DFT results

DFT (PBE) predicts that hexagonal MnCoSi (P-62m) (transition: Curie) has an energy of disordered spins above the order of 63 meV per spin, a share of their size that disordered spins keep of 79 % and a change of pressure as the spins disorder of -2.0 GPa.
r2SCAN meta-GGA predicts that Fe5Ti3O12 (P1) (transition: Curie) has an energy of disordered spins above the order of 70 meV per spin, a share of their size that disordered spins keep of 100 % and a change of pressure as the spins disorder of 0.8 GPa.
r2SCAN meta-GGA predicts that triclinic Li4CoFe3O8 (P1) (transition: Curie) has an energy of disordered spins above the order of 166 meV per spin, a share of their size that disordered spins keep of 102 % and a change of pressure as the spins disorder of 1.8 GPa.
r2SCAN meta-GGA predicts that YMn6GaGe5 (P-6m2) (transition: Néel) has an energy of disordered spins above the order of 85 meV per spin, a share of their size that disordered spins keep of 103 % and a change of pressure as the spins disorder of 1.7 GPa.
DFT (PBE) gives orthorhombic MnCo2B (Pnma) (transition: Curie) an energy of disordered spins above the order of 69 meV per spin, a share of their size that disordered spins keep of 77 % and a change of pressure as the spins disorder of -2.6 GPa.
r2SCAN meta-GGA predicts that trigonal ScCrIrO6 (P-31c) (transition: Curie) has an energy of disordered spins above the order of 115 meV per spin, a share of their size that disordered spins keep of 102 % and a change of pressure as the spins disorder of 0.3 GPa.
DFT (PBE) predicts that monoclinic Mn4FeSb5 (C2/c) (transition: Curie) has an energy of disordered spins above the order of 77 meV per spin, a share of their size that disordered spins keep of 96 % and a change of pressure as the spins disorder of -1.0 GPa.
r2SCAN meta-GGA gives tetragonal FeTe (iron monotelluride) (P42/mmc) (transition: Néel) an energy of disordered spins above the order of 23 meV per spin, a share of their size that disordered spins keep of 101 % and a change of pressure as the spins disorder of 0.7 GPa.
r2SCAN meta-GGA predicts that rhombohedral Ba2CrRuO6 (R-3m) (transition: Curie) has an energy of disordered spins above the order of 183 meV per spin, a share of their size that disordered spins keep of 103 % and a change of pressure as the spins disorder of 1.2 GPa.
r2SCAN meta-GGA gives tetragonal KCr2OF5 (P4/mmm) (transition: Néel) an energy of disordered spins above the order of 73 meV per spin, a share of their size that disordered spins keep of 101 % and a change of pressure as the spins disorder of 0.6 GPa.
DFT (PBE) gives trigonal FeCoSi (P-3m1) (transition: Curie) an energy of disordered spins above the order of 93 meV per spin, a share of their size that disordered spins keep of 70 % and a change of pressure as the spins disorder of -1.7 GPa.
DFT (PBE) predicts that BaLaFe7 (R-3m) (transition: Curie) has an energy of disordered spins above the order of 181 meV per spin, a share of their size that disordered spins keep of 89 % and a change of pressure as the spins disorder of -1.1 GPa.
r2SCAN meta-GGA gives cubic LiCu3Fe4O12 (Im-3) (transition: Curie) an energy of disordered spins above the order of 190 meV per spin, a share of their size that disordered spins keep of 99 % and a change of pressure as the spins disorder of 0.5 GPa.
DFT (PBE) gives hexagonal MnFeAs (P-62m) (transition: Curie) an energy of disordered spins above the order of 124 meV per spin, a share of their size that disordered spins keep of 98 % and a change of pressure as the spins disorder of 1.3 GPa.
r2SCAN meta-GGA gives hexagonal MnRuAs (P-62m) (transition: Curie) an energy of disordered spins above the order of 114 meV per spin, a share of their size that disordered spins keep of 99 % and a change of pressure as the spins disorder of 0.2 GPa.
r2SCAN meta-GGA predicts that MgMn6In2Ga2Sn2 (P6/mmm) (transition: Néel) has an energy of disordered spins above the order of 84 meV per spin, a share of their size that disordered spins keep of 101 % and a change of pressure as the spins disorder of 1.2 GPa.